Simulation summary

HSE06 predicts that UCd2P2O10 (C2/m) has an enthalpy of formation of -2.38 eV atom⁻¹.